Calculated properties

- AB-type thermal ALD of Cu on Cu(111) (A = [CuI]3, B = O2), doses: 10 Pa for 2 s then 100 Pa for 10 s, with 5 s purges: a mean-field microkinetic model on RPBE//rev-vdW-DF2 (worse than guessing on published processes) (remark: this model missed its lab check; the growth of metal is probably false, as such processes give oxides; growth may be false or begin too cold, as the functionals may put it too far downhill; saturation is unsure, as dense layers rebuild the surface; unlimited, CVD-like growth from an endless supply of gas, with solid Cu2O favoured) net Cu growth per cycle (300 °C) 0.20 atoms/nm², net Cu growth per cycle (400 °C) 8.1 atoms/nm²